Simulation summary

With DFT-r2SCAN, we obtain for InGa2AlAs4 (space group P-4m2) a min. optical phonon freq. at Γ (imag. as negative) of 53.65 cm⁻¹.
With DFT-PBE, we obtain for SnSi3 (space group P-4m2) (remark: without LO-TO splitting) a maximum zone-center phonon frequency (no LO-TO splitting) of 442 cm⁻¹.
Calculations on GaAl3N4 (space group P-43m) (+1.6% biaxial strain in the (001) plane) with PET-OMat-S (machine-learned potential) yield a total energy per atom referenced to zero strain of 4.849 meV/atom and a ⟨σ∥⟩ (tension positive) of 4.332 GPa.
With DFT-r2SCAN, we obtain for α-Na2CO3 (+1.5% equibiaxial strain in (0001)) a hole conductivity effective mass (directional harmonic mean) of 2.205 m_e.
With PBE+U, we obtain for Ba3SrCrO6 (space group C2/c) a magnetic moment per atom of 0.18 μB/atom.
With DFT (LDA), we obtain for orthorhombic HfSnGe2O8 (space group Cmm2) (+2.4% equibiaxial strain in (010)) a hole conductivity effective mass (directional harmonic mean) of 1.686 m_e.
With PET-OMat-S+D3(BJ) (machine-learned potential), we obtain for trigonal Cd2AsI (space group P3m1) a G_VRH of 8.72 GPa, an isotropic Young's modulus in the Voigt–Reuss–Hill (VRH) scheme of 23.67 GPa, an elastic tensor component C11 of 59.67 GPa, an elastic tensor component C12 of 35.20 GPa, an elastic tensor component C13 of 9.53 GPa and an elastic tensor component C33 of 37.32 GPa.
With DFT (LDA), we obtain for tetragonal ScZrRu3Ni3 (space group P-4m2) a computed E_gap of 0.00 eV.